O-covered Pt(111) prepared by dosing 100 L of O2 at 300 K | the mean of r2SCAN and BEEF-vdW (remark: a saddle wasn't confirmed) | incremental adsorption energy per atom for the last O atoms -1.08 eV | average adsorption energy E_ads per oxygen adatom -1.08 eV
O-covered Al(111) prepared by dosing 300 L of O2 at 600 K | PET-MAD (a learned potential) | incremental adsorption energy per atom for the last O atoms -5.81 eV | average adsorption energy E_ads per oxygen adatom -5.82 eV